{"formula": "I-42m Cu2CdSnS4(001) on Fd-3m MgIn2S4(100)", "xc": "r2SCAN+rVV10 with HSE06 band edges", "valence band lineup (Cu2CdSnS4 measured from MgIn2S4) [eV]": 1.94, "conduction band lineup (Cu2CdSnS4 measured from MgIn2S4) [eV]": 0.280}
{"formula": "CaSO4(010) (Cmcm)/HfGeO4(001) (I4_1/a)", "xc": "r2SCAN+rVV10 with HSE06 band edges", "valence band lineup (CaSO4 measured from HfGeO4) [eV]": -0.208, "conduction band lineup (CaSO4 measured from HfGeO4) [eV]": 1.77}
{"formula": "ZnPtF6(01-12) (R-3)/PbBr2(001) (Pnma)", "xc": "r2SCAN+rVV10 with HSE06 band edges", "valence band lineup (ZnPtF6 measured from PbBr2) [eV]": -1.98, "conduction band lineup (ZnPtF6 measured from PbBr2) [eV]": -1.22}
{"formula": "Gd2Ti2O7(110) (Fd-3m)/SrY2O4(001) (Pnma)", "xc": "r2SCAN+rVV10 with HSE06 band edges", "remark": "4f levels left out", "valence band lineup (Gd2Ti2O7 measured from SrY2O4) [eV]": -0.0336, "conduction band lineup (Gd2Ti2O7 measured from SrY2O4) [eV]": -0.843}
{"formula": "Sr2NI(0001) (R-3m)/Al2O3(100) (C2/m)", "xc": "r2SCAN+rVV10 with HSE06 band edges", "valence band lineup (Sr2NI measured from Al2O3) [eV]": 1.78, "conduction band lineup (Sr2NI measured from Al2O3) [eV]": -2.06}
{"formula": "AlInAs2(100) (P-4m2) [zincblende (110)]/NbFeSb(110) (F-43m)", "xc": "r2SCAN+rVV10 with HSE06 band edges", "valence band lineup (AlInAs2 measured from NbFeSb) [eV]": -0.645, "conduction band lineup (AlInAs2 measured from NbFeSb) [eV]": -0.502}
{"formula": "AlP(100) (F-43m)/Cu2ZnSiTe4(001) (I-42m)", "xc": "r2SCAN+rVV10 with HSE06 band edges", "valence band lineup (AlP measured from Cu2ZnSiTe4) [eV]": -0.860, "conduction band lineup (AlP measured from Cu2ZnSiTe4) [eV]": 0.527}
{"formula": "C2/m MgV2O6(001) on Fd-3m Si(111), fit 2", "xc": "r2SCAN+rVV10 with HSE06 band edges", "valence band lineup (MgV2O6 measured from Si) [eV]": -2.99, "conduction band lineup (MgV2O6 measured from Si) [eV]": -0.121}